Simulation summary

rock-salt CsI by r²SCAN+rVV10 -> isochoric specific heat at 298 K 0.191 J/(g K)
GdBiO4 (P21/c) by r2SCAN -> isochoric specific heat at 298 K 0.280 J/(g K)
Ca<sub>5</sub>Al<sub>2</sub>Si<sub>2</sub>N<sub>8</sub> (Pbcn, no. 60) by r2SCAN -> isochoric specific heat at 298 K 0.711 J/(g K)
SrTa2O6 (P4/mmm) by r2SCAN -> isochoric specific heat at 298 K 0.324 J/(g K)